First-principles data

At the r2SCAN+rVV10 level, W(110) in contact with Mo-terminated MoC(0001) shows a W_sep of 6.19 J/m^2, a work of adhesion Wad (at most 2γ_metal) of 6.19 J/m^2, a contact angle θ of 54.4 degrees and an interfacial separation of 2.33 Å.

According to r2SCAN+rVV10, Cmcm CaSO4(100) on R-3m KPrO2(0001) has a W_sep of 0.304 J/m^2, a closest atomic contact across the interface of 2.88 Å and an interface dipole Δ of 0.167 eV.